DFT results

At the r2SCAN+U level, cubic Bi1 Cu3 Mn4 O12 (Im-3, no. 204) shows an elastic stiffness C11 of 344 GPa, an elastic stiffness C12 of 149 GPa and an elastic stiffness C44 of 107 GPa.

According to r²SCAN, monoclinic Ca3 P4 Si2 (P21/c, no. 14) has an elastic stiffness C46 of 7.3 GPa.